Simulation summary

With PBEsol ΔSCF on HSE06 geometries, we obtain for a Si atom (bonded to 1 H at 1.46 Å, 2 O at 1.63 to 1.67 Å and 1 C at 1.91 Å; bonded to the added H; 1.2 Å into the amorphous SiO2 from the interface at the C face (000-1) of 4H-SiC) at interstitial H (charge -1; 1.7 Å into the amorphous SiO2 from the interface at the C face (000-1) of 4H-SiC) in a stack of SiO2 on the polar faces of 4H-SiC (remark: atoms' shifts narrowly missed their lab check; one small model of the interface; atoms move off their sites; the frozen core made Si's shifts 12% too large in test molecules; includes this model's interface dipole) a Si 2p binding energy minus its average over interior sites of the 4H-SiC without the defect of 0.28 eV, a silicon 2p chemical shift excluding final-state screening, referred to the average photoemission line inside the defect-free SiC (4H polytype) of -0.52 eV and a final-state contribution to the Si 2p core-level shift relative to the mean line inside defect-free 4H-SiC of 0.80 eV.

Calculations on Al0.67Sc0.33N:P (wurtzite, 8.33% of anion sites substituted) (σ = 0, Al32Sc16P4N44 SQS (one configuration), homogeneous P reversal, wurtzite → h-BN-like → inverted wurtzite) with r2SCAN+rVV10 (remark: not checked against measurements) yield a polarization reversal barrier of 191.8 meV per formula unit, a relative energy of the reversed state (initial state = 0, dopants not redistributed) of 10.7 meV per formula unit and a Ps along c (ΔP/2) of 105.0 μC cm⁻².

With rev-vdW-DF2, we obtain for Br atom transfer from adsorbed SiBr3 to the Si-terminated C54-TiSi2(111) surface, leaving SiBr2* (remark: not checked against measurements) a ΔE_rxn (species adsorbed separately) of -0.06 eV.

With r2SCAN, we obtain for H in an interstitial position in 2H-WS2 [P63/mmc, #194] (2H polytype, at the measured lattice, charge +1, D3h symmetry, local vibrational mode: the highest of 3, 2-fold degenerate) a kinetic energy distribution (KED) fraction for the H atom in the defect of 1.

Calculations on the electron-induced loss of a singly charged hydrogen cation from gas-phase W(O)H2 leaving neutral W(O)H and 2 free electrons with r2SCAN-D4//ωB97X-D3(BJ) (remark: not checked against measurements) yield a 0 K thermochemical threshold energy of 16.88 eV.

Calculations on the (22-41)[1-100] symmetric tilt grain boundary in AlB2-type TiB2 with r2SCAN (remark: not checked against measurements) yield a γGB of 2.776 J m⁻² and a ΔV/A of 0.17 Å.

Calculations on a complex of H in an interstitial position and the Si vacancy in 4H-SiC [P63mc, #186] (4H polytype, charge -3, on the Si site with 4 C at 1.88 to 1.89 Å, atom: C with 3 Si at 1.77 to 1.78 Å, 2.1 Å from the defect) with r2SCAN yield a QTAIM atomic charge of C in the ground state of -2.65 e and a C Bader charge variation ΔQ with respect to the perfect lattice of 0.08 e.

Calculations on the reaction SiPh(OMe)3 → C9H13O3Si* + H* (by C-H scission; SiPh(OMe)3 = trimethoxy(phenyl)silane) on bare Cu(111) (1.48 nm² cell) with rev-vdW-DF2//r2SCAN+rVV10 (remark: r2SCAN+rVV10 missed its lab check on barriers) yield a ΔE‡ (from the adsorbed state) of 1.40 eV and a transition-state level, with the zero of energy at the separated reactants of 0.56 eV.